Computed values

Formula, System, Method, ²⁷Al quadrupolar coupling constant [MHz], Integrated spin magnetization in the atom's Voronoi volume [electrons]
w-aluminium nitride, "technetium incorporated on the aluminum sublattice (Tc_Al), charge -1, spin 5/2, about C3v symmetry, nucleus: Al with 4 N at 1.84 to 1.91 Å, 3.12 Å from the atom with the most spin, mean of 6 alike", DD-PBE0 on HSE06 geometries, -4.36, 0.031